First-principles data

crystal, space group, system, theory, single-atom spring constant k_max along the stiffest direction with all other atoms clamped [eV/Å²], middle eigenvalue of the on-site force-constant matrix with all other atoms held fixed [eV/Å²], self-force constant along the softest principal axis with the rest of the lattice frozen [eV/Å²]
A-type La2O3, -, "complex formed by substitutional F on the O site and substitutional N on the O site, charge 0, at a 6-fold site of O and a 4-fold site of O, Cs symmetry, atom: the defect's F, with 6 La, 5 O and 1 N as neighbours", DFT-r2SCAN, 3.53, 2.74, 2.53
wurtzite GaN, P63mc, "F on N's site next to Sc on Ga's site, charge +2, Cs symmetry, atom: the defect's F, with 1 Sc and 3 Ga as neighbours", DFT-r2SCAN, 9.37, 3.78, 3.35